First-principles data

We ran PET-OMat-S (machine-learned potential) on Zr2Ti2Au in Cmmm and found that its bulk elastic modulus is 102 GPa.
We ran HSE06 on Ga3Al2P4Bi in R3m (remark: doubtful: it includes the strain energy of another functional's geometry) and found that its heat of formation is -0.41 eV per atom.
When PtZr2S4Se2 in Cm is calculated with PET-MAD-S 1.6+D3(BJ) (machine-learned potential), the bulk elastic modulus is 37 GPa.
When HgCd4S4Te in Cm ((001) in-plane biaxial strain of +1.6%, no out-of-plane cell relaxation) is calculated with PBEsol, the average in-plane normal stress (+ tensile, − compressive) is 1.852 GPa.
When Ne in Im-3m ((001) in-plane biaxial strain of +3%, no out-of-plane cell relaxation) is calculated with LDA, the conduction-band effective mass is 0.73 m0. In experiments on unstrained Ne (solid, Fm-3m), the electron mass is 0.5 m_e (from Wannier series of Xe impurity, impurity exciton spectra).
When AgLi3Cl4 in R3m is calculated with HSE06, the calculated electronic band gap is 4.20 eV.
When CdNi2AgSc4 in R-3m is calculated with r2SCAN, the density is 5.891 g/cm3, the average distance from each atom to its closest neighbor is 2.841 Å, the unit-cell parameter a is 4.687 Å, the unit-cell edge length c is 23.00 Å and the average of the 8 shortest interatomic distances from the Cd site is 2.897 Å.
When ZrTi2Se5Te in P3m1 ((0001) in-plane biaxial strain of +1.5%) is calculated with HSE06, the calculated electronic band gap is 0.00 eV.
We ran r2SCAN on Rh3ReAs4 in Pm (-1% biaxial strain in the (001) plane) and found that its V/N is 15.5 Å³/atom.
We ran SevenNet-0 (machine-learned potential) on PtNiCo2W2Ti2 in Cmmm ((001) in-plane biaxial strain of +0.5%) and found that its strain-induced change in total energy is 0.639 meV/atom and its average in-plane normal stress (+ tensile, − compressive) is 1.463 GPa.
We ran mTASK on Rb2SiH6 in Fm-3m (-1% biaxial strain in the (111) plane) and found that its harmonic average of the effective mass of holes over crystal directions is 2.705 m0.
When Ga6InAs7 in R3m ((0001) in-plane biaxial strain of -2.4%, no out-of-plane cell relaxation) is calculated with GW (G0W0@r2SCAN), the calculated electronic band gap is 1.32 eV.
We ran r2SCAN on Al12NbTi3 in Im-3m and found that its DOS within ~0.4 eV of EF is 0.538 states/eV per atom.
We ran r2SCANh on HfBi2SnO6 in R3 and found that its calculated lowest direct bandgap is 2.895 eV.
When KCsI2O6 in Pm is calculated with PBEsol, the V/N is 18.3 Å³/atom.
When K3TeO4F in P-43m is calculated with HSEsol (remark: doubtful), the harmonic average of the effective mass of holes over crystal directions is 5.019 m0.